DFT results

At the r2SCAN meta-GGA level, monoclinic ordered W0.25Mo0.75 (No. 8) shows a formation energy per atom of 0.0 eV/atom.

According to r2SCAN meta-GGA, orthorhombic BaRhSn2 (No. 63) has a density of states at the Fermi level with spin-orbit coupling of 0.43 per eV per atom.

According to HSE06 hybrid DFT, triclinic tungsten nitride trichloride (WNCl3) (No. 2) has a computed bandgap of 2.8 eV.

According to r²SCAN+rVV10, monoclinic Cs3UNp2Se6 (No. 12) has a cell volume per atom of 34 Å³/atom.